We ran vdW-DF2 on orthorhombic MgSnO$_3$ (space group #29) (in the CdSnO$_3$ lattice) (remark: doubtful) and found that its hole effective mass m$_h$* harmonically averaged over directions is 9.107 mₑ.
We ran GGA-PBEsol on a two-dimensional structure of BiSb$_3$Te$_6$ (+1.5% equibiaxial in-plane strain) (remark: doubtful) and found that its hole effective mass m$_h$* harmonically averaged over directions is 0.554 mₑ.
We ran GGA-PBE on hexagonal SiO$_2$ (space group #180) (+2% biaxial (0001) strain at constant perpendicular cell length) (remark: doubtful) and found that its hole effective mass m$_h$* harmonically averaged over directions is 2.574 mₑ.
We ran r²SCAN on trigonal InAl$_2$P$_2$As (space group #156) and found that its hole effective mass m$_h$* harmonically averaged over directions is 0.291 mₑ.
When K2NiF4-type Sr$_2$ZrO$_4$ (-2.4% uniaxial deformation along [001]) is calculated with WC, the hole effective mass m$_h$* harmonically averaged over directions is 1.465 mₑ, the energy relative to the unstrained structure is 6.082 meV per atom and the uniaxial stress (tension positive) is -5.364 GPa.
We ran GGA-PBEsol on monoclinic ordered Hf$_{0.5}$Ti$_{0.5}$O$_2$ (space group #4) (-0.5% uniaxial deformation along [100]) (remark: doubtful) and found that its hole effective mass m$_h$* harmonically averaged over directions is 2.917 mₑ.
We ran GGA-PBE on rhombohedral Cs$_5$AuSb$_2$ (space group #166) and found that its hole effective mass m$_h$* harmonically averaged over directions is 0.782 mₑ.
When orthorhombic SnSi$_2$O$_6$ (space group #21) is calculated with GGA-PBE (remark: doubtful), the hole effective mass m$_h$* harmonically averaged over directions is 2.012 mₑ.
When orthorhombic GaB$_3$N$_3$As (space group #25) is calculated with PBE+D3(BJ) (remark: doubtful), the hole effective mass m$_h$* harmonically averaged over directions is 0.394 mₑ.
We ran GGA-PBEsol on sinoite (Si$_2$N$_2$O) (-1% uniaxial deformation along [001]) and found that its hole effective mass m$_h$* harmonically averaged over directions is 2.328 mₑ, its energy relative to the unstrained structure is 1.195 meV per atom and its uniaxial stress (tension positive) is -2.980 GPa.
When paraelectric SbSI (space group Pnma) is calculated with r²SCAN+rVV10 (remark: doubtful), the hole effective mass m$_h$* harmonically averaged over directions is 0.608 mₑ.
When monoclinic SnGe$_2$C$_3$ (space group #8) is calculated with LDA, the hole effective mass m$_h$* harmonically averaged over directions is 0.327 mₑ.
We ran GGA-PBE on cubic Rb$_3$CsCl$_3$I (space group #221) (ε = +2% along [110], all other strain components zero) and found that its hole effective mass m$_h$* harmonically averaged over directions is 1.531 mₑ, its energy relative to the unstrained structure is 0.848 meV per atom and its uniaxial stress (tension positive) is 0.376 GPa.
We ran r²SCAN+D4 on orthorhombic Cd$_2$Zn$_3$Se$_4$Te (space group #44) ((001) in-plane biaxial strain of +3%) and found that its hole effective mass m$_h$* harmonically averaged over directions is 0.292 mₑ, its energy relative to the unstrained structure is 8.382 meV per atom and its mean in-plane stress σ$_∥$ (positive = tensile) is 1.662 GPa.
We ran GGA-PBE on SnGeO4 (space group P21/c) (+0.5% biaxial strain in the (001) plane) and found that its hole effective mass m$_h$* harmonically averaged over directions is 1.532 mₑ, its energy relative to the unstrained structure is 0.390 meV per atom and its mean in-plane stress σ$_∥$ (positive = tensile) is 1.435 GPa.
We ran GLLB-SC on a two-dimensional structure of SnZnS$_2$ and found that its hole effective mass m$_h$* harmonically averaged over directions is 2.160 mₑ.
When tetragonal Ba$_2$PbZr$_3$O$_9$ (space group #123) (10 GPa) is calculated with GGA-PBEsol (remark: doubtful), the hole effective mass m$_h$* harmonically averaged over directions is 1.551 mₑ.
When YSc2GaN4 (space group P4mm) is calculated with GGA-PBEsol, the hole effective mass m$_h$* harmonically averaged over directions is 0.353 mₑ.
In the lab, CdS (P63mc) shows a hole mass of 0.8 m_e (density-of-states). When wurtzite CdS (space group P63mc) is calculated with LDA, the hole effective mass m$_h$* harmonically averaged over directions is 0.287 mₑ.
We ran LDA on monoclinic Na$_4$GeO$_3$ (space group #9) and found that its hole effective mass m$_h$* harmonically averaged over directions is 1.726 mₑ.
We ran WC on trigonal ScLuGa$_2$O$_6$ (space group #164) (in the ScLuAl$_2$O$_6$ lattice) and found that its hole effective mass m$_h$* harmonically averaged over directions is 1.136 mₑ.
We ran rVV10 on FeOCl-type ZrNCl (remark: doubtful) and found that its hole effective mass m$_h$* harmonically averaged over directions is 0.701 mₑ.
When tetragonal Ba$_2$ZrPbO$_6$ (space group #123) ((001) in-plane biaxial strain of +1.2%) is calculated with GGA-PBEsol (remark: doubtful), the hole effective mass m$_h$* harmonically averaged over directions is 0.857 mₑ.
When tetragonal CSi$_5$N$_8$ (space group #82) (-0.5% uniaxial deformation along [001]) is calculated with GGA-PBEsol (remark: doubtful), the hole effective mass m$_h$* harmonically averaged over directions is 1.415 mₑ.
We ran r²SCAN on monoclinic In$_2$GaAlN$_4$ (space group #8) and found that its hole effective mass m$_h$* harmonically averaged over directions is 0.323 mₑ.
Experimentally, NaI (Fm-3m) has a melting point of 933 K (NaCl type). We ran r²SCAN on cubic NaI (space group #225) and found that its hole effective mass m$_h$* harmonically averaged over directions is 0.817 mₑ and its m.p. is 837.1 K.
When tetragonal LiInO$_2$ (space group #92) is calculated with optB88-vdW, the hole effective mass m$_h$* harmonically averaged over directions is 1.217 mₑ.
We ran r²SCAN on In4GaAlN6 (space group Cm) (-3.6% uniaxial strain along [100]) and found that its hole effective mass m$_h$* harmonically averaged over directions is 0.302 mₑ, its energy relative to the unstrained structure is 11.49 meV per atom and its uniaxial stress (tension positive) is -7.074 GPa.
We ran SCAN on orthorhombic Sr$_2$ZrHfO$_6$ (space group #25) (remark: doubtful) and found that its hole effective mass m$_h$* harmonically averaged over directions is 1.382 mₑ.
When tetragonal Pb$_3$ZrSn$_2$O$_9$ (space group #99) (in the Pb$_3$ZrTi$_2$O$_9$ lattice) is calculated with GGA-PBEsol, the hole effective mass m$_h$* harmonically averaged over directions is 0.683 mₑ.
When LuScSi2Se7 (space group C2) (at 8 GPa) is calculated with GGA-PBEsol, the hole effective mass m$_h$* harmonically averaged over directions is 0.295 mₑ.
When orthorhombic ZnSiN$_2$ (15 GPa) is calculated with LDA (remark: doubtful), the hole effective mass m$_h$* harmonically averaged over directions is 1.093 mₑ.